Simulation summary

Zn(IO3)(NO3) (P3), wavelength: 800 | crystal optics for second-harmonic generation (r²SCAN+rVV10's bands, shifted to HSE06's gap) | walk-off of the best phase-matched direction at 800 nm 7.8 degrees | birefringence at 800 nm 0.209 | shortest phase-matched harmonic 287 nm